Y4As3Bi (Cmmm)
functional: r2SCAN+rVV10
near-Fermi-level density of states (DOS, window half-width ≈ 0.2 eV): 0.094 states/eV per atom

Mo-Pt compound Mo3Pt5 (Pmm2), +3.6% uniaxial strain along [100]
functional: AM05
near-Fermi-level density of states (DOS, window half-width ≈ 0.2 eV): 0.866 states/eV per atom

Ta-W-Mo compound Ta2W3Mo2 (R-3m), +2% biaxial strain in the (0001) plane, other dimensions held
functional: HSE06
near-Fermi-level density of states (DOS, window half-width ≈ 0.2 eV): 0.345 states/eV per atom
strain energy per atom: 24.86 meV per atom
mean in-plane normal stress in the tension-positive convention: 11.65 GPa

La-Au-Li compound LaAu2Li2 (I4/mmm), -0.8% biaxial strain in the (001) plane
functional: PBEsol+D3(BJ)
near-Fermi-level density of states (DOS, window half-width ≈ 0.2 eV): 0.455 states/eV per atom
strain energy per atom: 0.798 meV per atom
mean in-plane normal stress in the tension-positive convention: -0.791 GPa

Ti-Ru-Ni-Al compound Ti2Ru3Ni2Al3 (P4mm)
functional: PBEsol
near-Fermi-level density of states (DOS, window half-width ≈ 0.2 eV): 0.377 states/eV per atom

Fe3PtNi4 (C2/m), -4.5% biaxial strain in the (010) plane, other dimensions held
functional: TM
near-Fermi-level density of states (DOS, window half-width ≈ 0.2 eV): 0.661 states/eV per atom
spin polarization around the Fermi energy: -44.93 %
largest on-site spin moment: 2.688 μ_B

Mn-Ir-Ga-Al compound Mn2Ir4GaAl (P4/mmm)
functional: LDA
near-Fermi-level density of states (DOS, window half-width ≈ 0.2 eV): 0.601 states/eV per atom
spin polarization around the Fermi energy: 96.89 %
G_VRH: 105.4 GPa
modulus of elasticity (Hill average): 280.0 GPa
elastic stiffness coefficient c11: 449.2 GPa
elastic stiffness coefficient c12: 132.2 GPa

SnGe3S4 (Pmmm)
functional: LDA
near-Fermi-level density of states (DOS, window half-width ≈ 0.2 eV): 0.026 states/eV per atom

NaSn2As2 (R-3m), +1.5% uniaxial strain along [1-100], other dimensions held
functional: rev-vdW-DF2
near-Fermi-level density of states (DOS, window half-width ≈ 0.2 eV): 0.344 states/eV per atom

HfTi5C4 (P3m1)
functional: r2SCAN+SOC
near-Fermi-level density of states (DOS, window half-width ≈ 0.2 eV): 0.295 states/eV per atom

Ti2TaS4Se2 (P3m1), on the lattice of TaHf2S4Se2
functional: r2SCAN-L
near-Fermi-level density of states (DOS, window half-width ≈ 0.2 eV): 0.679 states/eV per atom

NbHfS3Te (P3m1)
functional: rev-vdW-DF2
remark: doubtful
near-Fermi-level density of states (DOS, window half-width ≈ 0.2 eV): 0.586 states/eV per atom